tetragonal SrTiO3 (space group I4/mcm), Ir on Ti's site, charge 0, spin 1/2, about C1 symmetry, nucleus: Ir with 6 O at 1.95 to 2.01 Å, part of the defect and with the most spin | PBEsol on HSE06 geometries (remark: transition-metal guests' couplings missed their lab check; some of the distortion may be the host's own; the orbital term is left out, and may be large; the isotropic part lacks core polarization) | anisotropic ¹⁹³Ir hyperfine constant b (A∥ = a + 2b) -18.2 MHz